First-principles data

formula	case	functional	remark	Si 2p CLS vs. the same atom with the defect absent [eV]
SiO2 film on the Si(001) substrate in model 3	Si atom (bonded to 1 F at 1.59 Å, 2 O at 1.62 to 1.63 Å and 1 Si at 2.28 Å; bonded to the added F; 0.4 Å into the amorphous SiO2 from the interface) at a regular Si-Si bond with added 2 F (charge 0; 0.6 Å into the Si from the interface) in a stack	r²SCAN ΔSCF on HSE06 geometries	atoms' shifts narrowly missed their lab check; one small model of the interface; atoms move off their sites; the frozen core made Si's shifts 12% too large in test molecules	1.26